Computed values

Calculations on a hafnium dopant on a cobalt site in Co$_3$Si [P6$_3$/mmc, #194] (1-in-18 replacement) with DFT-PBEsol yield a density of states within about 0.4 eV of the Fermi level of 1.276 states/eV per atom. Calculations on SrAu$_{10}$Zn$_2$ [P-1, #2] with DFT-PBEsol yield a density of states within about 0.4 eV of the Fermi level of 0.292 states/eV per atom.